First-principles data

[RPBE on rescaled r2SCAN geometries] Al3Zr [I4/mmm], free-standing 1.94 nm thick (001) film, D023 structure, 13 atomic layers, both faces Al-terminated and cut 2.14 Å above the next Al/Zr layer (remark: not checked against measurements): E − E_bulk per atom (0 K, μ of excess atoms set to that of metallic Al) = 0.137 eV atom⁻¹, 0 K surface excess energy per nominal area with a metallic Al reservoir for off-stoichiometric atoms = 1.21 J/m^2
[r2SCAN] Ti [No. 194], suspended (0001)-oriented film, 2.32 nm in thickness,, 10-layer slab (remark: not checked against measurements; magnetic here, unlike the bulk, perhaps spuriously): formation energy per atom relative to the parent bulk crystal at 0 K = 0.185 eV atom⁻¹, effective surface energy γ_eff at 0 K (excess energy per nominal area) = 1.98 J/m^2